r2SCAN run on TbSF [P4/nmm], at a temperature of 300 K finished: median heat-carrier MFP = 23 nm, median group speed of heat-conducting phonon modes = 2.8 km s⁻¹, median phonon lifetime (heat-carrying modes) = 8.0 ps
r²SCAN+U run on PdFe2O5 [C2/c], at a temperature of 600 K finished: median heat-carrier MFP = 23 nm, median group speed of heat-conducting phonon modes = 3.4 km s⁻¹, median phonon lifetime (heat-carrying modes) = 5.3 ps
r²SCAN+U+rVV10 run on Mn3PtO8 [R-3m], at 600 K finished: median heat-carrier MFP = 57 nm, median group speed of heat-conducting phonon modes = 4.1 km s⁻¹, median phonon lifetime (heat-carrying modes) = 12 ps
r²SCAN+U run on NaCaMn2(HPO4)2(PO4) [C2/c], at 600 K finished: median heat-carrier MFP = 8.1 nm, median group speed of heat-conducting phonon modes = 3.2 km s⁻¹, median phonon lifetime (heat-carrying modes) = 2.2 ps
r2SCAN run on NbTaZnO6 [P2_12_12], at a temperature of 600 K finished: median heat-carrier MFP = 10 nm, median group speed of heat-conducting phonon modes = 2.7 km s⁻¹, median phonon lifetime (heat-carrying modes) = 3.3 ps
r2SCAN run on GdVO4 (gadolinium vanadate) [I4_1/a], at a temperature of 300 K finished: median heat-carrier MFP = 31 nm, median group speed of heat-conducting phonon modes = 2.9 km s⁻¹, median phonon lifetime (heat-carrying modes) = 9.0 ps
r²SCAN+U run on NiNb2O6 [P321], at 300 K finished: median heat-carrier MFP = 33 nm, median group speed of heat-conducting phonon modes = 3.4 km s⁻¹, median phonon lifetime (heat-carrying modes) = 8.7 ps
r2SCAN run on MgPdO3 [R3c], at 600 K finished: median heat-carrier MFP = 39 nm, median group speed of heat-conducting phonon modes = 3.8 km s⁻¹, median phonon lifetime (heat-carrying modes) = 8.4 ps
r²SCAN+U run on Sr2NiMoO6 [I4/m], at 300 K finished: median heat-carrier MFP = 2.8 nm, median group speed of heat-conducting phonon modes = 2.4 km s⁻¹, median phonon lifetime (heat-carrying modes) = 1.4 ps
r2SCAN run on Tb3ReO7 [Amm2], at 300 K finished: median heat-carrier MFP = 31 nm, median group speed of heat-conducting phonon modes = 2.6 km s⁻¹, median phonon lifetime (heat-carrying modes) = 8.8 ps
r2SCAN run on GdLa7O12 [I2_12_12_1], at a temperature of 600 K finished: median heat-carrier MFP = 45 nm, median group speed of heat-conducting phonon modes = 2.6 km s⁻¹, median phonon lifetime (heat-carrying modes) = 14 ps
r²SCAN+rVV10 run on Ga2Te2S [Cc], at a temperature of 300 K finished: median heat-carrier MFP = 69 nm, median group speed of heat-conducting phonon modes = 1.7 km s⁻¹, median phonon lifetime (heat-carrying modes) = 36 ps